Task: estimate the PBEsol result for a neutral platinum vacancy (V_Pt) (site 1 of 4) in Fe-Pt-Ag compound Fe2Pt9Ag (#123) (48-atom supercell).
Answer: DOS near E_F (about ±0.4 eV) 0.917 states/eV per atom, spin polarisation near the Fermi level -20.05 %, net spin magnetic moment per cell 33.39 μB and largest local spin magnetic moment μ_spin 3.244 μB